At the WC level, W2MoGe2Si4 (Cm) shows a D(E) averaged from about 0.4 eV below to about 0.4 eV above E_F of 0.178 states/eV per atom.
At the PBE+SOC level, trigonal CsTlSnF₆ (No. 156) shows a calculated bandgap energy of 4.79 eV.
According to DFT (PBEsol), orthorhombic InGaAsSb (No. 25) has a lattice constant a of 4.276 angstrom, a unit-cell parameter b of 4.319 angstrom and a c-axis lattice parameter of 6.139 angstrom.
At the r2SCAN meta-GGA level, substitutional calcium on the sodium site in rhombohedral NaCrSe₂ (No. 166) (sublattice concentration 1/7) shows a substitution energy of -1.02 eV.